According to PBEsol, InAl₃P₄ (space group P4̄3m, #215) ((001) in-plane biaxial strain of +1%, no out-of-plane cell relaxation) has a lowest optical phonon at the zone centre (negative if imaginary) of 94.37 cm⁻¹.
At the PET-OMAD-S (machine-learned potential) level, Au₃RbNI (space group P3m1, #156) shows a lowest optical phonon at the zone centre (negative if imaginary) of 31.52 cm⁻¹.